First-principles data

[PBE0-D3(BJ) on r2SCAN+rVV10 geometries] Si30C10O55H30 supercell representing OSG (SiCOH) with 1 terminal methyl per 3 Si, one He atom, lowest-energy interstitial site of one cell, centre 3.09 Å from the nearest pristine host atom, shortest contact with the host He···H 3.10 Å (remark: not checked against measurements; the glass is a bond-switching model): solution energy (from the free gas, negative if bound) = -0.04 eV
[rev-vdW-DF2] transfer of SiI from adsorbed cyclo[C(CH2CH3)(SiI)CHCHCHCH] to the Ni-terminated δ-Ni2Si(100) surface (axes b < a < c) to leave adsorbed ethylcyclopentadienyl (remark: this method missed its lab check; only an estimate, as no saddle converged): activation barrier from the adsorbed reactant = 0.64 eV
[CCSD(T)//ωB97X-D3(BJ)] the gas-phase ligand exchange SiBr4 + SiH3N(CH3)2 → SiBr3N(CH3)2 + SiH3Br (remark: not checked against measurements): reaction enthalpy at 298 K = -38.0 kJ/mol
[RPBE//r2SCAN+rVV10] otherwise adsorbate-free Ge(001)-(2×1), reaction C(CH3)3* → H* + CH2C(CH3)2(g) (β-hydride elimination; the group's β H atom goes to a surface Ge atom that is two bonds from its site) at the two atoms of one dimer (Ge-C(CH3)3 and Ge-H), surface cell area 2.56 nm² (remark: not checked against measurements): activation barrier = 1.87 eV, reverse barrier (from the adsorbed products) = 1.00 eV
[rev-vdW-DF2] loss of one H atom from adsorbed CH2NH2 to the Al/Ir-terminated IrAl(110) surface, leaving CH2NH* and H* (remark: not checked against measurements): reaction energy (each species adsorbed separately) = -0.23 eV
[r2SCAN+rVV10//rev-vdW-DF2] loss of one H atom from adsorbed CH3C(CH3)N to the Al/Ni-terminated NiAl(110) surface, leaving CH3C(CH2)N* and H* (remark: the same calculation in rev-vdW-DF2 missed its lab check): activation barrier from the adsorbed reactant = 1.12 eV
[RPBE//rev-vdW-DF2] dissociation of adsorbed SiHCl3 into adsorbed SiCl3 and an adsorbed H atom on Si-terminated MnP-type RhSi(011) (axes b < a < c) (remark: not checked against measurements): reaction energy (each species adsorbed separately) = -0.59 eV
[rev-vdW-DF2] SiBr4(ads) on clean Rh(111), associative (non-dissociative) adsorption at 1.01 nm⁻² (remark: the same calculation in r2SCAN+rVV10 missed its lab check; at best metastable, as a reacted form is lower in r2SCAN+rVV10): adsorption energy (negative if bound) = -1.00 eV
[transition-state theory on optB88-vdW//r2SCAN+rVV10] clean (110) facet of W, reaction WOCl4 → WOCl* + Cl* + Cl* + Cl* (in which further bonds part too), 10 Pa gas pressure, 1.13 nm² cell (remark: r2SCAN+rVV10 missed its lab check on sticking probabilities; an upper limit; no saddle was found; other bonds change too; the adsorbed molecule has a nearly broken bond): log10 of the net rate per site in s⁻¹, ignoring competing reactions (150 °C) = 4.1, log10 of the net rate per site in s⁻¹, ignoring competing reactions (250 °C) = 4.1, log10 of the net rate per site in s⁻¹, ignoring competing reactions (350 °C) = 4.1, log10 of the net rate per site in s⁻¹, ignoring competing reactions (450 °C) = 4.0
[PBE0-D3(BJ)//ωB97X-D3(BJ)] Cl atom loss from gaseous WFCl2 to form WFCl (remark: not checked against measurements; includes a large, rough spin-orbit shift; a ground state's spin is unsure): bond dissociation energy at 0 K = 4.47 eV
[RPBE//rev-vdW-DF2] the reaction Ru(cyclo[C(CHCH3)CHCHCHCHCH])(CH2CHCHCH2)* → Ru(CH2CHCHCH2)* + cyclo[C(CHCH3)CHCHCHCHCH]* on Ru(10-11) (remark: a bond is so stretched that an adsorbate may be little more than its pieces; no saddle, and the path may rise further): energy of the proposed path's top above the adsorbed reactant = 0.19 eV
[scalar-relativistic Hartree-Fock] isolated neutral Zn–W atom pair, spin-polarized (unrestricted), lowest state found (remark: unlike r2SCAN's): net number of unpaired spins (1.5 Å apart) = 6, net number of unpaired spins (1.6 Å apart) = 6